Simulation summary

hydroxylated rutile SnO2(110) with terminal OH groups at 4.7 per nm² and bridging OH groups at 4.7 per nm², surface O atom (bonded to 2 Sn, and to Ga of the adsorbate; 0.7 Å below the adsorbate-free surface's top heavy atom) beside the adsorbed product of the step O-H* + GaMe3 → O-GaMe2* + CH4, areal coverage of 0.78 per square nanometer | HSE06 ΔSCF on r2SCAN+rVV10 geometries (remark: its lab check passed, but had no case like this; the product may have lower forms) | O 1s binding energy (referenced to the vacuum level of the adsorbate-free surface, calibrated to one measured line): 536.04 eV | O 1s BE shift from the substrate signal: 0.00 eV
clean GaAs(110) slab, O atom (bonded to 3 Ga of the surface) of reacted N2O (split into N2 (with no bond to the surface) and O (on Ga)), areal coverage of 0.74 per square nanometer | PBEsol ΔSCF on r2SCAN+rVV10 geometries (remark: its lab check passed, but had no case like this; other products may be lower) | O 1s binding energy (referenced to the vacuum level of the adsorbate-free surface, calibrated to one measured line): 535.17 eV